With optB88-vdW, we obtain for Ga2 Y1 Zn2 (I4/mmm, no. 139) (remark: doubtful: it includes the strain energy of another functional's geometry) a formation energy of -0.4 eV/atom. With MACE-MPA-0 (machine-learned potential), we obtain for GeSiO4 (P-421m) a formation energy of -2.3 eV/atom. With r²SCAN+D3(BJ)-ATM, we obtain for Hf6C5O (C2/m) a formation energy of -1.5 eV/atom. With PET-OMat-S (machine-learned potential), we obtain for SiGe3 (I-42d) a formation energy of 0.0 eV/atom.